Calculated properties

At the DFT (PBEsol) level, PuPd2Si2 in I4/mmm (remark: not the ground state) shows a net spin moment of 1.02 μB per atom. At the PBEsol+U level, Cu2PrGe2 in I4/mmm, No. 139 shows a net spin moment of 0.41 μB per atom. At the HSEsol level, Co5Ru4 in I4/mmm, No. 139 shows a net spin moment of 1.46 μB per atom. According to vdW-DF-C09, a (110)-oriented surface of IrCrVSi in F-43m, No. 216 (film thickness 8.2 Å) has a net spin moment of 0.24 μB per atom. According to DFT (PBEsol), a (010)-oriented surface of RhSr2BaO5 in Immm, No. 71 (film thickness 8.9 Å) has a net spin moment of 0.10 μB per atom. At the DFT (r2SCAN) level, PdNiCo10Mn8 in I4/mmm, No. 139 shows a net spin moment of 2.02 μB per atom. At the PBEsol+SOC level, Au2Ho in I4/mmm, No. 139 shows a net spin moment of 1.19 μB per atom. At the DFT-LDA level, a (11-20)-oriented slab of AlCoIr2 (~8 Å thick, outermost Al replaced by Ag) shows a net spin moment of 0.32 μB per atom.